DFT results

r2SCAN predicts that SrCuScF₆ (space group P1̄, #2) has an atomic volume of 14 Å³/atom. r2SCAN+rVV10 predicts that IrZn₂Sb (space group Pmn2₁, #31) has a magnetization M of 0.0 μ_B/atom.